formula & space group & functional & remark & energy of mixing from In3GaP3As and Al3GaP3As in the Cm structure [meV/atom] \\
\hline
Al$_{5}$InGa$_{2}$P$_{6}$As$_{2}$ & P1, triclinic & PBE+D3 & doubtful: it includes the strain energy of another functional's geometry & 5.784 \\